Computed values

With r2SCAN+rVV10, we obtain for the band of the bend of OH bonded to three In (the higher in wavenumber of 2 such; one mode per cell) at the reacting site before the step O-H* + MoO2Cl2 → O-MoO2Cl* + HCl on hydroxylated bixbyite-type In₂O₃(111) (3.4 bridging OH nm⁻²) (1.8 nm² supercell) (remark: not checked against measurements) an IR intensity per cell with the field normal to the surface of 0.7 km/mol.
Calculations on high-angle Σ5 (310)[001] symmetric tilt GB of fcc Rh with r2SCAN meta-GGA (remark: not checked against measurements) yield a W_sep of 4.14 J/m^2.